At the PET-OMat-S (machine-learned potential) level, Mn3Au4 (I4/mmm) (remark: not the ground state; without LO-TO splitting) shows a highest zone-center phonon of 204 cm-1. According to EV93, a neutral vacancy on the Al sublattice (site 1 of 3) in ordered In0.25Al0.75As (P-4m2) (32 atoms per supercell) has a computed widest gap near the Fermi level of 0.266 eV and a computed gap between filled and empty levels of 0.000 eV. According to DFT-PBEsol, MgZr2As2 (P4/mbm) has an elastic constant C33 of 222.9 GPa, an elastic constant C44 of 83.96 GPa and a Poisson's ratio (Hill average) of 0.296. According to DFT-HSE06, LaPt4Ni (P6/mmm) has a bulk modulus of 187 GPa. At the DFT-PBEsol level, In incorporated on the Cd sublattice (site 1 of 3) in Mg2Cd3ZnS6 (P3m1) (1 of 12 replaced) (remark: doubtful: the moment doesn't fit the electron count, so bands are partly filled on this k-mesh) shows a computed widest gap near the Fermi level of 1.284 eV and a computed gap between filled and empty levels of 0.000 eV. According to r2SCAN+D3(BJ), a neutral C interstitial in Y5AgCu2 (I4/mcm) (32-atom supercell, referenced to the pure elements) has a formation energy of -0.33 eV. At the r2SCAN+D3(BJ) level, a 2D sheet of ZrSeTe (P21/m) (2-layer-thick film) shows a cleavage energy of 0.35 J/m2. According to DFT-PBEsol, a (110)-oriented Fe4CoPt2Ni surface (P4mm) (7.5 Å thick film) has a magnetic moment of 1.84 μB/atom.